LiErP₄O₁₂ (space group #15) was studied in r2SCAN meta-GGA, where its √⟨u_a²⟩ of Li at 298 K equals 0.123 Å, its root-mean-square displacement of lithium atoms along b at 298 K equals 0.102 Å, its root-mean-square displacement of lithium along the c axis at 298 K equals 0.115 Å, its √⟨u_a²⟩ of Er at 298 K equals 0.073 Å, its root-mean-square displacement of erbium atoms along b at 298 K equals 0.074 Å and its root-mean-square displacement of erbium along the c axis at 298 K equals 0.073 Å.
Within r²SCAN+rVV10, Ba3AgUS6 (space group R-3c) is found to have a root-mean-square displacement of silver along the c axis at 298 K of 0.131 Å, a u_rms of Ag perpendicular to c at 298 K of 0.468 Å, a root-mean-square displacement of barium along the c axis at 298 K of 0.121 Å, a u_rms of Ba perpendicular to c at 298 K of 0.109 Å, a root-mean-square displacement of uranium along the c axis at 298 K of 0.085 Å and a u_rms of U perpendicular to c at 298 K of 0.088 Å.
Within r²SCAN+rVV10, KNdGeS4 (space group P21) is found to have a √⟨u_a²⟩ of K at 298 K of 0.174 Å, a root-mean-square displacement of potassium atoms along b at 298 K of 0.185 Å, a root-mean-square displacement of potassium along the c axis at 298 K of 0.127 Å, a √⟨u_a²⟩ of Nd at 298 K of 0.098 Å, a root-mean-square displacement of neodymium atoms along b at 298 K of 0.110 Å and a root-mean-square displacement of neodymium along the c axis at 298 K of 0.110 Å.
BaCdPF (space group #129) was studied in r2SCAN meta-GGA, where its root-mean-square displacement of fluorine along the c axis at 298 K equals 0.116 Å and its u_rms of F perpendicular to c at 298 K equals 0.111 Å.
ordered CaSe₀.₅S₀.₅ (space group #166) was studied in r2SCAN meta-GGA, where its root-mean-square displacement of calcium along the c axis at 298 K equals 0.092 Å, its u_rms of Ca perpendicular to c at 298 K equals 0.092 Å, its root-mean-square displacement of selenium along the c axis at 298 K equals 0.087 Å, its u_rms of Se perpendicular to c at 298 K equals 0.087 Å, its root-mean-square displacement of sulfur along the c axis at 298 K equals 0.089 Å and its u_rms of S perpendicular to c at 298 K equals 0.089 Å.
LaPd2As2 (space group I4/mmm) was studied in r2SCAN meta-GGA, where its root-mean-square displacement of lanthanum along the c axis at 298 K equals 0.094 Å, its u_rms of La perpendicular to c at 298 K equals 0.086 Å, its root-mean-square displacement of palladium along the c axis at 298 K equals 0.144 Å, its u_rms of Pd perpendicular to c at 298 K equals 0.134 Å, its root-mean-square displacement of arsenic along the c axis at 298 K equals 0.088 Å and its u_rms of As perpendicular to c at 298 K equals 0.115 Å.
Within r2SCAN meta-GGA, Na₃Ca₂TaO₆ (space group #70) is found to have a √⟨u_a²⟩ of Ta at 298 K of 0.061 Å, a root-mean-square displacement of tantalum atoms along b at 298 K of 0.059 Å, a root-mean-square displacement of tantalum along the c axis at 298 K of 0.057 Å, a √⟨u_a²⟩ of O at 298 K of 0.077 Å, a root-mean-square displacement of oxygen atoms along b at 298 K of 0.077 Å and a root-mean-square displacement of oxygen along the c axis at 298 K of 0.076 Å.
CoGa₂Se₄ (space group #82) was studied in r2SCAN meta-GGA, where its root-mean-square displacement of cobalt along the c axis at 298 K equals 0.104 Å, its u_rms of Co perpendicular to c at 298 K equals 0.099 Å, its root-mean-square displacement of gallium along the c axis at 298 K equals 0.098 Å, its u_rms of Ga perpendicular to c at 298 K equals 0.102 Å, its root-mean-square displacement of selenium along the c axis at 298 K equals 0.100 Å and its u_rms of Se perpendicular to c at 298 K equals 0.099 Å.
Within r²SCAN+U, La₂ZnNiO₆ (space group #148) is found to have a root-mean-square displacement of oxygen along the c axis at 298 K of 0.098 Å and a u_rms of O perpendicular to c at 298 K of 0.088 Å.
Within r²SCAN+rVV10, Sr₃Ca₃TiS₈ (space group #166) is found to have a root-mean-square displacement of sulfur along the c axis at 298 K of 0.089 Å and a u_rms of S perpendicular to c at 298 K of 0.090 Å.
CoCO₃ (space group #62) was studied in r²SCAN+U, where its √⟨u_a²⟩ of Co at 298 K equals 0.081 Å, its root-mean-square displacement of cobalt atoms along b at 298 K equals 0.071 Å, its root-mean-square displacement of cobalt along the c axis at 298 K equals 0.079 Å, its √⟨u_a²⟩ of C at 298 K equals 0.078 Å, its root-mean-square displacement of carbon atoms along b at 298 K equals 0.070 Å and its root-mean-square displacement of carbon along the c axis at 298 K equals 0.073 Å.
Gd₄Zr₃O₁₂ (space group #1) was studied in r2SCAN meta-GGA, where its √⟨u_a²⟩ of Gd at 298 K equals 0.064 Å, its root-mean-square displacement of gadolinium atoms along b at 298 K equals 0.065 Å, its root-mean-square displacement of gadolinium along the c axis at 298 K equals 0.067 Å, its √⟨u_a²⟩ of Zr at 298 K equals 0.061 Å, its root-mean-square displacement of zirconium atoms along b at 298 K equals 0.065 Å and its root-mean-square displacement of zirconium along the c axis at 298 K equals 0.064 Å.
1T-VCl₂ was studied in r²SCAN+U+rVV10, where its root-mean-square displacement of vanadium along the c axis at 298 K equals 0.115 Å, its u_rms of V perpendicular to c at 298 K equals 0.096 Å, its root-mean-square displacement of chlorine along the c axis at 298 K equals 0.113 Å and its u_rms of Cl perpendicular to c at 298 K equals 0.106 Å.
Within r2SCAN meta-GGA, CaLaAlO₄ (space group #107) is found to have a root-mean-square displacement of oxygen along the c axis at 298 K of 0.082 Å and a u_rms of O perpendicular to c at 298 K of 0.083 Å.
Within r2SCAN meta-GGA, Ba2PN3 (space group P-1) is found to have a √⟨u_a²⟩ of N at 298 K of 0.114 Å, a root-mean-square displacement of nitrogen atoms along b at 298 K of 0.109 Å and a root-mean-square displacement of nitrogen along the c axis at 298 K of 0.091 Å.
KGe₂V₃O₉ (space group #194) was studied in r²SCAN+U, where its root-mean-square displacement of oxygen along the c axis at 298 K equals 0.095 Å and its u_rms of O perpendicular to c at 298 K equals 0.109 Å.
Within r2SCAN meta-GGA, RbBF₄ (space group #62) is found to have a √⟨u_a²⟩ of F at 298 K of 0.220 Å, a root-mean-square displacement of fluorine atoms along b at 298 K of 0.215 Å and a root-mean-square displacement of fluorine along the c axis at 298 K of 0.215 Å.
Hf₂ZrNi₄Sb₄ (space group #121) was studied in r2SCAN meta-GGA, where its root-mean-square displacement of antimony along the c axis at 298 K equals 0.067 Å and its u_rms of Sb perpendicular to c at 298 K equals 0.069 Å.
CaScAlSiO6 (space group C2) was studied in r2SCAN meta-GGA, where its √⟨u_a²⟩ of Al at 298 K equals 0.062 Å, its root-mean-square displacement of aluminum atoms along b at 298 K equals 0.069 Å, its root-mean-square displacement of aluminum along the c axis at 298 K equals 0.064 Å, its √⟨u_a²⟩ of Si at 298 K equals 0.060 Å, its root-mean-square displacement of silicon atoms along b at 298 K equals 0.064 Å and its root-mean-square displacement of silicon along the c axis at 298 K equals 0.061 Å.
Within r²SCAN+U, Zn₂FeAl₃O₈ (space group #166) is found to have a root-mean-square displacement of zinc along the c axis at 298 K of 0.067 Å, a u_rms of Zn perpendicular to c at 298 K of 0.066 Å, a root-mean-square displacement of iron along the c axis at 298 K of 0.051 Å, a u_rms of Fe perpendicular to c at 298 K of 0.066 Å, a root-mean-square displacement of aluminum along the c axis at 298 K of 0.061 Å and a u_rms of Al perpendicular to c at 298 K of 0.058 Å.
Within r2SCAN meta-GGA, SrNb₂O₆ (space group #12) is found to have a √⟨u_a²⟩ of O at 298 K of 0.096 Å, a root-mean-square displacement of oxygen atoms along b at 298 K of 0.097 Å and a root-mean-square displacement of oxygen along the c axis at 298 K of 0.098 Å.
MgZn2S3 (space group Cmc21) was studied in r2SCAN meta-GGA, where its √⟨u_a²⟩ of Mg at 298 K equals 0.106 Å, its root-mean-square displacement of magnesium atoms along b at 298 K equals 0.106 Å, its root-mean-square displacement of magnesium along the c axis at 298 K equals 0.113 Å, its √⟨u_a²⟩ of Zn at 298 K equals 0.105 Å, its root-mean-square displacement of zinc atoms along b at 298 K equals 0.105 Å and its root-mean-square displacement of zinc along the c axis at 298 K equals 0.107 Å.
Ag₂CuFeF₇ (space group #15) was studied in r²SCAN+U, where its √⟨u_a²⟩ of Fe at 298 K equals 0.085 Å, its root-mean-square displacement of iron atoms along b at 298 K equals 0.099 Å, its root-mean-square displacement of iron along the c axis at 298 K equals 0.081 Å, its √⟨u_a²⟩ of F at 298 K equals 0.146 Å, its root-mean-square displacement of fluorine atoms along b at 298 K equals 0.149 Å and its root-mean-square displacement of fluorine along the c axis at 298 K equals 0.139 Å.
Li5NBr2 (space group Immm) was studied in r2SCAN meta-GGA, where its √⟨u_a²⟩ of Li at 298 K equals 0.152 Å, its root-mean-square displacement of lithium atoms along b at 298 K equals 0.162 Å, its root-mean-square displacement of lithium along the c axis at 298 K equals 0.160 Å, its √⟨u_a²⟩ of N at 298 K equals 0.096 Å, its root-mean-square displacement of nitrogen atoms along b at 298 K equals 0.114 Å and its root-mean-square displacement of nitrogen along the c axis at 298 K equals 0.115 Å.